At the DFT (r2SCAN) level, Pt4GaAl3 (space group R3) shows a quadrupole coupling size (Al) of 4.72 MHz and a highest NQR line (Al) of 1.41 MHz. At the r²SCAN+U level, LaVF6 (space group Fm-3m, #225) shows a quadrupole coupling size (V) of 10.7 MHz, a highest NQR line (V) of 2.29 MHz, a field gradient Vzz (F) of 7.02 ×10²¹ V/m² and a field gradient's asymmetry (F) of 0.25. According to r²SCAN+U, Cs4RbPu3O12 (space group I4/mmm) has a quadrupole coupling size (Rb) of 1.52 MHz and a highest NQR line (Rb) of 0.762 MHz. At the DFT (r2SCAN) level, BaVO2(PO4) (space group P21/c) shows a quadrupole coupling size (V) of 9.04 MHz, a highest NQR line (V) of 1.89 MHz, a field gradient Vzz (P) of -2.77 ×10²¹ V/m² and a field gradient's asymmetry (P) of 0.87. According to r²SCAN+rVV10, SrScBi (space group I4/mmm, #139) has a quadrupole coupling size (Sc) of 18.3 MHz, a highest NQR line (Sc) of 3.64 MHz, a field gradient Vzz (Bi) of 3.40 ×10²¹ V/m², a field gradient's asymmetry (Bi) of 0.00, a quadrupole coupling size (Bi) of 34.7 MHz and a highest NQR line (Bi) of 5.78 MHz. At the r²SCAN+rVV10 level, C3H6BiI2NS2 (space group C2/c, #15) shows a quadrupole coupling size (Bi) of 228 MHz and a highest NQR line (Bi) of 37.6 MHz. According to DFT (r2SCAN), Hf2FeCoRh2Al2 (space group P-4m2) has a quadrupole coupling size (Al) of 0.723 MHz and a highest NQR line (Al) of 0.194 MHz. According to r²SCAN+U+rVV10, K4NiBr6 (space group R-3c, #167) has a quadrupole coupling size (Br) of 122 MHz and a highest NQR line (Br) of 61.2 MHz. According to DFT (r2SCAN), CaPt2Al (space group P63/mmc, #194) has a quadrupole coupling size (Al) of 12.1 MHz and a highest NQR line (Al) of 3.62 MHz. According to r²SCAN+U+rVV10, Fe(OH)Br (space group C2/m, #12) has a quadrupole coupling size (Br) of 26.4 MHz and a highest NQR line (Br) of 13.7 MHz. According to DFT (r2SCAN), Sr2H3Cl (space group P-3m1) has a quadrupole coupling size (Cl) of 0.213 MHz and a highest NQR line (Cl) of 0.106 MHz. At the DFT (r2SCAN) level, SrPd2AlSn (space group P4/nmm, #129) shows a quadrupole coupling size (Al) of 2.87 MHz, a highest NQR line (Al) of 0.862 MHz, a field gradient Vzz (Sn) of 1.87 ×10²¹ V/m² and a field gradient's asymmetry (Sn) of 0.00. According to DFT (r2SCAN), Ca2Rh5ZnP2 (space group P4/mbm, #127) has a quadrupole coupling size (Zn) of 5.06 MHz, a highest NQR line (Zn) of 1.52 MHz, a field gradient Vzz (P) of -0.84 ×10²¹ V/m² and a field gradient's asymmetry (P) of 0.13. At the r²SCAN+rVV10 level, zinc monoantimonide (ZnSb) (space group P-1, #2) shows a quadrupole coupling size (Sb) of 394 MHz and a highest NQR line (Sb) of 116 MHz. At the r²SCAN+U level, Ca4ZnCoSi4O14 (space group P-4, #81) shows a quadrupole coupling size (Zn) of 3.36 MHz, a highest NQR line (Zn) of 1.01 MHz, a field gradient Vzz (Co) of 1.26 ×10²¹ V/m², a field gradient's asymmetry (Co) of 0.00, a quadrupole coupling size (Co) of 12.8 MHz and a highest NQR line (Co) of 2.75 MHz. At the DFT (r2SCAN) level, Ru2TaIn (space group P4/mmm, #123) shows a quadrupole coupling size (Ta) of 787 MHz, a highest NQR line (Ta) of 169 MHz, a field gradient Vzz (In) of -3.87 ×10²¹ V/m², a field gradient's asymmetry (In) of 0.00, a quadrupole coupling size (In) of 72.3 MHz and a highest NQR line (In) of 12.0 MHz.